Simulation summary

We ran PET-OMat-S (machine-learned potential) on tetragonal AuPd2Zn3 [P4/mmm, No. 123] and found that its Hill shear modulus is 32.44 GPa, its VRH-averaged elastic modulus E is 89.62 GPa, its C11 is 164.4 GPa, its C12 is 99.20 GPa, its C13 is 117.4 GPa and its C33 is 136.1 GPa. We ran MACE-MPA-0 (machine-learned potential) on AcZnAsO [P4/nmm] and found that its Hill shear modulus is 35.69 GPa, its VRH-averaged elastic modulus E is 91.72 GPa, its C11 is 147.5 GPa, its C12 is 49.16 GPa, its C13 is 46.87 GPa and its C33 is 83.60 GPa. When Ag12In3Au [Fmm2] is calculated with MACE-MPA-0 (machine-learned potential), the Hill shear modulus is 22.70 GPa, the VRH-averaged elastic modulus E is 61.70 GPa, the frequency of the highest optical mode at Γ in the computed cell is 140.0 cm-1, the ΔE_mix vs. Pmmn Ag3In and Pmmn Ag3Au is -0.725 meV/atom, the Poisson's ratio νH in the Hill approximation is 0.359 and the polycrystalline P-wave velocity is 3.183 km/s. We ran SevenNet-l3i5+D3(BJ) (machine-learned potential) on Ca4H3F5 [Pm] and found that its Hill shear modulus is 26.77 GPa, its VRH-averaged elastic modulus E is 71.68 GPa, its frequency of the highest optical mode at Γ in the computed cell is 1298 cm-1, its ΔE_mix vs. Pnma CaF2 and Pnma CaH2 is 16.47 meV/atom, its Poisson's ratio νH in the Hill approximation is 0.339 and its polycrystalline P-wave velocity is 6.068 km/s. We ran hybrid DFT (HSE06) on orthorhombic Ca2Cl3Cs2FH2 [Fmmm, No. 69] and found that its Hill shear modulus is 17.16 GPa, its VRH-averaged elastic modulus E is 42.67 GPa, its Poisson's ratio νH in the Hill approximation is 0.243, its polycrystalline P-wave velocity is 4.073 km/s, its S-wave velocity of the polycrystalline material is 2.373 km/s and its θD^el is 265.3 K. When monoclinic Hf5N4O6Zr [Cm, No. 8] is calculated with MACE-MPA-0 (machine-learned potential), the Hill shear modulus is 81.88 GPa, the VRH-averaged elastic modulus E is 213.4 GPa and the Poisson's ratio νH in the Hill approximation is 0.303. We ran DFT-PBEsol on monoclinic BaCuScSe3 [P21/m, No. 11] and found that its Hill shear modulus is 30.32 GPa, its VRH-averaged elastic modulus E is 76.22 GPa, its Poisson's ratio νH in the Hill approximation is 0.257, its polycrystalline P-wave velocity is 4.085 km/s and its S-wave velocity of the polycrystalline material is 2.337 km/s. When Zr2Au2AlGa [P-4m2] is calculated with hybrid DFT (HSE06), the Hill shear modulus is 60.46 GPa, the VRH-averaged elastic modulus E is 156.8 GPa, the ΔE_mix vs. F-43m ZrAuGa and F-43m ZrAuAl is -0.325 meV/atom, the Poisson's ratio νH in the Hill approximation is 0.297, the polycrystalline P-wave velocity is 4.804 km/s and the S-wave velocity of the polycrystalline material is 2.582 km/s. When Cd2Zn3STe4 [R3m] is calculated with DFT-PBEsol, the Hill shear modulus is 18.34 GPa, the VRH-averaged elastic modulus E is 48.77 GPa, the C11 is 72.10 GPa, the C12 is 33.98 GPa and the C13 is 31.94 GPa. When tetragonal NbSbTi [P4/nmm, No. 129] is calculated with PET-OMat-S (machine-learned potential), the Hill shear modulus is 68.54 GPa, the VRH-averaged elastic modulus E is 175.2 GPa, the C11 is 195.7 GPa, the C12 is 106.9 GPa, the C13 is 77.04 GPa and the C33 is 275.5 GPa. When tetragonal CrMoO8Sm2 [I-4m2, No. 119] is calculated with MACE-MPA-0 (machine-learned potential), the Hill shear modulus is 34.10 GPa, the VRH-averaged elastic modulus E is 93.33 GPa, the frequency of the highest optical mode at Γ in the computed cell is 926.0 cm-1, the Poisson's ratio νH in the Hill approximation is 0.369, the polycrystalline P-wave velocity is 5.611 km/s and the S-wave velocity of the polycrystalline material is 2.560 km/s. We ran SevenNet-l3i5 (machine-learned potential) on orthorhombic PtSn3Sr [Fmm2, No. 42] and found that its Hill shear modulus is 4.51 GPa, its VRH-averaged elastic modulus E is 13.22 GPa, its C11 is 76.69 GPa, its C12 is 52.33 GPa, its C13 is 62.92 GPa and its C33 is 87.89 GPa. When orthorhombic AsBiCa2Mg [Cmc21, No. 36] is calculated with PET-OMAD-S+D3(BJ) (machine-learned potential), the Hill shear modulus is 27.56 GPa, the VRH-averaged elastic modulus E is 67.74 GPa, the frequency of the highest optical mode at Γ in the computed cell is 292.9 cm-1, the Poisson's ratio νH in the Hill approximation is 0.229, the polycrystalline P-wave velocity is 3.998 km/s and the S-wave velocity of the polycrystalline material is 2.370 km/s. We ran HSE12s on chalcopyrite-type zinc silicon phosphide and found that its Hill shear modulus is 58.84 GPa, its VRH-averaged elastic modulus E is 145.9 GPa, its C11 is 148.9 GPa, its C12 is 61.77 GPa, its C13 is 68.35 GPa and its C33 is 146.2 GPa. We ran PET-OMAD-S (machine-learned potential) on tetragonal Ge2TaZr2 [P4/mbm, No. 127] and found that its Hill shear modulus is 75.46 GPa, its VRH-averaged elastic modulus E is 191.9 GPa, its C11 is 246.3 GPa, its C12 is 99.19 GPa, its C13 is 100.2 GPa and its C33 is 182.2 GPa. We ran MACE-MPA-0 (machine-learned potential) on tetragonal Cu4S4Zr [I-42m, No. 121] and found that its Hill shear modulus is 35.65 GPa, its VRH-averaged elastic modulus E is 91.24 GPa, its C11 is 119.5 GPa, its C12 is 42.36 GPa, its C13 is 48.21 GPa and its C33 is 104.7 GPa. We ran MACE-MPA-0 (machine-learned potential) on FePtNi2 [I-4m2] and found that its Hill shear modulus is 95.55 GPa, its VRH-averaged elastic modulus E is 249.2 GPa, its C11 is 300.7 GPa, its C12 is 174.3 GPa, its C13 is 170.3 GPa and its C33 is 279.6 GPa. We ran SevenNet-0 (machine-learned potential) on hexagonal Fe6Ge2Si [P-62m, No. 189] and found that its Hill shear modulus is 42.74 GPa, its VRH-averaged elastic modulus E is 116.5 GPa, its C11 is 185.0 GPa, its C12 is 114.1 GPa, its C13 is 117.1 GPa and its C33 is 202.5 GPa. We ran PET-MAD-S 1.6 (machine-learned potential) on rhombohedral CGeSi8 [R3m, No. 160] and found that its Hill shear modulus is 59.13 GPa, its VRH-averaged elastic modulus E is 147.4 GPa, its C11 is 169.4 GPa, its C12 is 58.48 GPa, its C13 is 49.12 GPa and its C33 is 222.3 GPa. When tetragonal Br5ClCs2Ir [I4mm, No. 107] is calculated with MACE-MPA-0 (machine-learned potential), the Hill shear modulus is 5.32 GPa, the VRH-averaged elastic modulus E is 13.64 GPa, the C11 is 17.05 GPa, the C12 is 6.53 GPa, the C13 is 7.51 GPa and the C33 is 16.21 GPa. When orthorhombic Ag5Au3Sn [Imm2, No. 44] is calculated with PET-OMAD-S (machine-learned potential), the Hill shear modulus is 27.71 GPa, the VRH-averaged elastic modulus E is 77.06 GPa, the frequency of the highest optical mode at Γ in the computed cell is 146.9 cm-1, the ΔE_mix vs. I4/mmm Ag8Sn and I4/mmm Au8Sn is -34.58 meV/atom, the Poisson's ratio νH in the Hill approximation is 0.391 and the polycrystalline P-wave velocity is 3.412 km/s. We ran PET-MAD-S 1.6 (machine-learned potential) on orthorhombic MgRhZr [Pnma, No. 62] and found that its Hill shear modulus is 45.99 GPa, its VRH-averaged elastic modulus E is 122.4 GPa, its Poisson's ratio νH in the Hill approximation is 0.331, its polycrystalline P-wave velocity is 5.199 km/s, its S-wave velocity of the polycrystalline material is 2.616 km/s and its θD^el is 333.3 K. When Co2Ag3Cu [P3m1] is calculated with SevenNet-0 (machine-learned potential), the Hill shear modulus is 33.99 GPa, the VRH-averaged elastic modulus E is 93.09 GPa, the C11 is 199.9 GPa, the C12 is 126.4 GPa, the C13 is 68.80 GPa and the C33 is 163.3 GPa. When MgTi2C [R-3m] is calculated with PET-MAD-S 1.6 (machine-learned potential), the Hill shear modulus is 64.74 GPa, the VRH-averaged elastic modulus E is 159.4 GPa, the C11 is 230.7 GPa, the C12 is 37.66 GPa, the C13 is 43.89 GPa and the C33 is 180.6 GPa.